Simulation summary

crystal, symmetry, system, theory, remark, result
Na2NiS2, Cmc21, "(130) face, spin-paired calculation", r2SCAN+rVV10, -, surface energy γ 0.7 J/m2
La3Mg7Sn4, C2/m, -, r²SCAN, -, heat of formation -0.5 eV per atom
TlFeF6, R-3, -, HSE, -, maximum local moment m_max 4.13 Bohr magnetons; Js 0.00 T; energy advantage of parallel spin alignment over the best alternative arrangement -10 meV per magnetic atom
Ba4Ta2O9, P-3c1, -, r²SCAN, without LO-TO splitting, top zone-centre optical mode 744 1/cm
SrNbO3, Pnma, -, "r2SCAN, from the optical spectrum", -, free-carrier plasma energy 4.66 eV
Ge3As2P, C2/m, -, strained cells' stresses (r2SCAN+rVV10), -, input longitudinal modulus for the AMSET calculation 69 GPa
LaRhTeO6, P312, temperature: 300, r2SCAN+rVV10, -, "κL along the highest-κ direction at 300 K (r2SCAN, BTE) 9.25 W/mK; average lattice thermal conductivity κL at 300 K without isotope scattering (Boltzmann transport equation, r2SCAN) 8.55 W/mK; four-phonon contribution to the total scattering rate of heat-carrying phonons at 300 K (BTE, r2SCAN) 4.0 %; MFP below which phonons contribute 50% of κ_lat at 300 K (r²SCAN, BTE) 32.4 nm; κL along a at 300 K (BTE, r2SCAN) 9.25 W/mK; κph(300 K) parallel to b from the Peierls–Boltzmann equation at the r²SCAN level 9.25 W/mK"
pyrite-type ZnSe2, Pa-3, -, Boltzmann equation in the hybrid HSE06, -, "κC/(κP + κC) at 300 K (phonon BTE, HSE06) 20.46 %; lattice thermal conductivity anisotropy ratio κ_max/κ_min at 300 K (BTE, HSE06) 1.00; phonon thermal conductivity κph in the direction where it is lowest, from the Boltzmann equation with HSE06 at 300 K 1.49 W/mK; mean fractional phonon linewidth ⟨Γ/ω⟩ at T = 300 K from HSE06 5.5 %; directionally averaged HSE06 κL at 300 K 1.49 W/mK"
Sc2In2N, R-3m, -, anisotropic Eliashberg theory in r2SCAN, -, r2SCAN superconducting critical temperature from the anisotropic Eliashberg equations with any spin–orbit coupling (SOC) correction applied 1.2 K
Hf2MoAl3, R-3m, -, "phonons alone in r2SCAN, at 300 K", -, electron MFP at 300 K from r²SCAN 4.4 nm
Sc4In2O9, P-3c1, (01-11) face, r²SCAN, -, surface energy γ 1.6 J/m2
BaSbO2Cl, Cmcm, "temperature: 300, mass of: Cl, mass: 127.0", "Boltzmann equation in r2SCAN, with Cl's mass set to 127", -, "coherence fraction κC/(κP + κC) at 300 K from r2SCAN BTE calculations with one element's mass modified 4.66 %; four-phonon scattering fraction for heat-carrying modes at 300 K from the Boltzmann transport equation with r2SCAN and an altered atomic mass for one element 10.3 %; phonon mean free path at 50% cumulative lattice thermal conductivity at 300 K (BTE, r2SCAN, one element's mass changed) 11.2 nm; κph,a (300 K, r2SCAN BTE, modified mass for one atomic species) 2.17 W/mK; b-axis lattice thermal conductivity at 300 K (BTE, r2SCAN) with the atomic mass of one element changed 1.57 W/mK; r²SCAN Boltzmann transport lattice thermal conductivity κ_lat along c at 300 K with an artificial mass for one element 6.11 W/mK"
AuZn2, I4/mmm, -, "r2SCAN, for the best-conducting or the mean polarisation", -, energy ħω_pl of the lowest plasma resonance (highest-conductivity or mean polarisation) 11.81 eV
Li3HoSb2, P-3m1, -, optB86b-vdW, -, cell volume per atom 21 A^3/atom
Ti3Ta2C4, C2/m, -, "Ziman's formula (on r2SCAN's electron-phonon coupling, with PBEsol's spin-orbit correction)", -, "d ln ρe-ph/dT at T = 300 K (r2SCAN, SOC-corrected where applicable) 0.465 % per K"
Sc3IrC4, C2/m, -, r²SCAN, -, "vF (rms) 3.31 10⁵ m/s; plasma frequency ωp along a 2.66 eV; ħω_p,b 1.28 eV; ħω_p,c 2.31 eV"